- β-Si3N4(0001) (NH2: 6.0 nm⁻², NH: 6.0 nm⁻²), etch step (*N)2(*NH)Si(OH) + HF(g) + H2O(g) → (*N)2SiF(OH)···*NH2 + H2O(g) (HF adding across the Si-N back bond (to *NH), with H2O as the proton's relay), 1.50 nm² cell: transition-state theory on rev-vdW-DF2//r2SCAN+rVV10 (remark: r2SCAN+rVV10 missed its lab check on barriers; the products lie above the transition state) log10 k (k in s⁻¹, reaction from the adsorbed state, 25 °C) -6.9, log10 k (k in s⁻¹, reaction from the adsorbed state, 250 °C) 1.1, log10 k (k in s⁻¹, reaction from the adsorbed state, 600 °C) 5.4
- α-cristobalite SiO2(101) at a single-silanol coverage of 4.9 groups/nm², etch step (*NH)SiF3 + HF(g) + H2O(g) → *NH2 + H2O(g) + SiF4(g) (HF breaking the last Si-N back bond, with H2O as the proton's relay), 1.63 nm² cell: transition-state theory on HSE06-D3(BJ)//r2SCAN+rVV10 with a CCSD(T) cluster correction (remark: r2SCAN+rVV10 missed its lab check on barriers; a lower path may exist) log10 k (k in s⁻¹, reaction from the adsorbed state, 25 °C) -5.9, log10 k (k in s⁻¹, reaction from the adsorbed state, 250 °C) 1.3, log10 k (k in s⁻¹, reaction from the adsorbed state, 600 °C) 5.0